Simulation summary

compound, system, functional, remark, result
α-cristobalite SiO2(101) slab terminated with NH2 at 4.9 groups/nm², "HfCl4 adsorbed, slab cell with a surface area of 1.63 nm²", r2SCAN+rVV10, "the slab has a lower form; the surface is metastable, as it has a lower form", "shortest adsorbate–surface Hf–N distance (Hf of the adsorbate, N of the surface) 2.34 Å; shortest adsorbate–surface Hf–O distance (Hf of the adsorbate, O of the surface) 2.57 Å; shortest adsorbate–surface Cl–H distance (Cl of the adsorbate, H of the surface) 2.59 Å; maximum Hf-Cl bond elongation upon adsorption 4 %; adsorbate net charge from Bader analysis -0.12 e"
amorphous Si3N4 with 4.3 NH2 and 4.3 NH per nm², "trichloro(cyclopentadienyl)hafnium adsorbed, 1.16 nm² cell", r2SCAN+rVV10, one patch of a glass that a learned potential made; the slab has a lower form, "shortest adsorbate–surface Hf–N distance (Hf of the adsorbate, N of the surface) 2.36 Å; shortest adsorbate–surface Cl–H distance (Cl of the adsorbate, H of the surface) 2.18 Å; maximum Hf-Cl bond elongation upon adsorption 10 %; adsorbate net charge from Bader analysis -0.14 e"
pristine (100) surface of TiN, "(cyclopentadienyl)trimethoxohafnium adsorbed, slab cell with a surface area of 1.16 nm²", r2SCAN+rVV10, crowded by its periodic images, "shortest adsorbate–surface Hf–N distance (Hf of the adsorbate, N of the surface) 2.12 Å; shortest adsorbate–surface O–Ti distance (O of the adsorbate, Ti of the surface) 2.06 Å; maximum Hf-O bond elongation upon adsorption 10 %; adsorbate net charge from Bader analysis -0.47 e"